Ta₄Nb₃W (P4/mmm, tetragonal) by GGA-PBEsol → formation energy per atom -0.02 eV per atom
Mg₃ZnSe₃Te (Pm, monoclinic) by WC (remark: doubtful: it includes the strain energy of another functional's geometry) → formation energy per atom -1.00 eV per atom
SrB₂S₄ (Cccm, orthorhombic) by r²SCAN → formation energy per atom -1.12 eV per atom
Y₂B₃C (Imm2, orthorhombic) by MACE-MPA-0 (machine-learned potential) → formation energy per atom -0.49 eV per atom
RbTlI₂ (R3m, rhombohedral) by PET-MAD-S 1.6 (machine-learned potential) → formation energy per atom -1.35 eV per atom
Hf₂Sn₂Te₅S₃ (P1, triclinic) by r²SCAN (remark: doubtful: it includes the strain energy of another functional's geometry) → formation energy per atom -0.74 eV per atom
La2ZrN3 (P-3m1) by GGA-PBEsol → formation energy per atom -1.54 eV per atom
La₃Cd₂ (I4/mmm, tetragonal) by HSE → formation energy per atom -0.30 eV per atom
BaPdCuGa (R3m, rhombohedral) by LDA → formation energy per atom -0.45 eV per atom
SrCuP (F4̄3m, cubic) by HSE → formation energy per atom -0.52 eV per atom
VNbP₂ (P3̄m1, trigonal) by PET-OMat-S (machine-learned potential) → formation energy per atom -0.85 eV per atom
Ga₄BP₅ (R3m, rhombohedral) by GGA-PBEsol → formation energy per atom -0.26 eV per atom